Simulation summary

GFN1-xTB (tight binding) predicts that AlB3N4 [Pmm2] (at 4.5 GPa) has an electron effective mass of 1.88 electron masses.
GGA-PBEsol gives Co₃Pd [Imm2] (AFM, alternating (100) planes) a density of states within about 0.4 eV of the Fermi level of 1.906 states/eV per atom, a largest spin moment on one atom of 1.638 μB and an energy relative to the ferromagnetic start of 257.2 meV per Co atom.
GGA-PBE gives icosahedral boron arsenide (B₆As) a volume of 9.3 Å³ per atom.
GGA-PBE predicts that SrHF [F-43m] (-1.5% biaxial strain in the (001) plane) has a volume of 16.5 Å³ per atom.
GGA-PBE predicts that Mn₃SeO₆ [R3] (at the lattice parameters of Mn₃WO₆) has a largest spin moment on one atom of 4.436 μB.
GGA-PBE predicts that BaCaVO₄ [I4mm] (at the lattice parameters of SrCaVO₄) has a magnetic moment of 0.12 μB per atom.
SevenNet-0 (machine-learned potential) predicts that CoCu [P6̄m2] has a volume of 11.4 Å³ per atom.
GGA-PBEsol predicts that a sheet of InTe (-1% biaxial strain in its plane) has a computed band gap of 1.52 eV.